Computed values

According to r2SCAN+rVV10, CHF<sub>3</sub> on an initially clean (100) surface of Si<sub>0.5</sub>Ge<sub>0.5</sub> with tilted (buckled) dimers in a p(2×2) arrangement (coverage 0.82 per nm², intact) (remark: one random arrangement of the alloy) has a closest-contact distance between adsorbate F and surface Si atoms not bonded to each other of 3.09 angstrom, a maximum change in C–F bond length upon adsorption of 0.010 angstrom and a maximum change in C–H bond length upon adsorption of -0.001 angstrom.